compound  symmetry  system  theory  remark  result
SiH₂I₂(ads) on clean W(110)  -  molecular adsorption, coverage 0.88 nm⁻²  r2SCAN+rVV10  at best metastable, as a reacted form is lower in r2SCAN+rVV10  shortest interfacial I-W bond, adsorbate I to substrate W 2.98 Å; shortest interfacial Si-W bond, adsorbate Si to substrate W 2.47 Å; shortest interfacial H-W bond, adsorbate H to substrate W 1.85 Å; largest change in d(Si–H) from the free to the adsorbed molecule 0.219 Å; largest change in d(I–Si) from the free to the adsorbed molecule 0.185 Å
substitutional Ti at the Co site 0.7 Å below the Si-terminated CoSi₂(111) surface  -  -  BEEF-vdW on rescaled rev-vdW-DF2 geometries  the same calculation in rev-vdW-DF2 missed its lab check on pure metals; the thin clean slab is slightly more stable with its upper planes slid  Ti-for-Co substitutional energy E_subst (reference states: pure solid Ti, pure ferromagnetic solid Co) 0.81 eV
loss of CHF₂⁺ from gaseous CF₃CHFCHF₂⁺ to leave neutral CF₃CHF  -  parent molecule: 1,1,1,2,3,3-hexafluoropropane  ωB97M-V//ωB97X-D3(BJ)  not checked against measurements  energy change on dissociation at 0 K 0.77 eV
Cl-terminated α-cristobalite SiO₂(101) (4.9 Cl/nm²)  -  surface O atom (bonded to 2 Si; 2.9 Å below the surface's top heavy atom; one of 8 alike)  r2SCAN ΔSCF on r2SCAN+rVV10 geometries  its lab check passed, but had no case like this  O 1s BE (vs. E_vac, one-point calibration to experiment) 538.46 eV
wurtzite beryllium oxide  P6₃mc, No. 186  pair made of an O vacancy defect and H at an interstitial site, most favourable atomic arrangement for each defect charge  HSE06  not checked against measurements  (3−/−) transition level above the valence band 8.41 eV; pressure coefficient of ε(-1/-3) − E_V 38 meV/GPa; pressure coefficient of the energy separation from the (-1/-3) level up to the CBM 12 meV/GPa
bare Rh(111) surface  -  reaction H2O → OH* + H* (dissociative adsorption), slab model with a 0.99 nm² lateral cell  RPBE//r2SCAN+rVV10  not checked against measurements; its electronic state is in doubt; r2SCAN+rVV10's magnetism here may be an artefact  adsorption energy before reaction, E(adsorbed) − E(separated) -0.06 eV; overall reaction energy, from the separated reactants to the product 0.15 eV; energy of reaction from isolated reactants to product, at the best site identified 0.20 eV
a-InGaZnO₄ (low density, 5.53 g/cc)  -  O atom (bonded to 2 In, 1 Ga and 1 Zn at 2.00 to 2.16 Å), quenched structure 6, no defects  LAK on r2SCAN geometries  such values missed their lab check; a learned potential made the glass  electric quadrupole coupling constant C_Q of the O-17 nucleus -2.84 MHz
gas-phase dissociative ionization e⁻ + SbHMe2 → SbMe2 + H⁺ + 2 e⁻  -  -  CCSD(T)//ωB97X-D3(BJ)  not checked against measurements  thermochemical threshold E_th(0 K) 16.40 eV